Computed values

Formula; Case; Functional; Remark; Result
adsorbate-free amorphous HfO2; "reaction Ru(tmm)(CO)3 → Ru(tmm)(CO)2* + CO (Ru(tmm)(CO)3 = tricarbonyl(trimethylenemethane)ruthenium) at a full inhibitor layer of (dimethylamino)trimethylsilane (bound by SiMe3(NMe2) → SiC3H9* + C2H6N*; 0.8 per nm²), at a gas pressure of 10 Pa, in a 1.19 nm² simulation cell"; transition-state theory on HSE06-D3(BJ)//r2SCAN+rVV10; "not checked against measurements; one patch of a glass that a learned potential made; with estimated vibrations"; "Arrhenius activation energy Ea with the adsorbed state as initial state, T = 250 °C 1.79 eV; log10 k_fwd (k_fwd in s⁻¹, adsorbed reactant) at 250 °C -4.2; log10(k_rev/s⁻¹) at 250 °C 7.5; base-10 logarithm of the reactive sticking coefficient, 250 °C -11.7"
bare TiN(100) surface; "reaction Ru(tmm)(CO)3 → Ru(tmm)(CO)2* + CO* (Ru(tmm)(CO)3 = tricarbonyl(trimethylenemethane)ruthenium) at a full inhibitor layer of p-toluidine (bound by toluidine → C7H8N* + ½ H2; 5.6 per nm²), less one molecule per cell,, at a gas pressure of 10 Pa, in a 1.78 nm² simulation cell"; transition-state theory on r2SCAN+rVV10; "not checked against measurements; from a constrained structure, not a true saddle; with estimated vibrations"; base-10 logarithm of the reactive sticking coefficient, 250 °C -46.8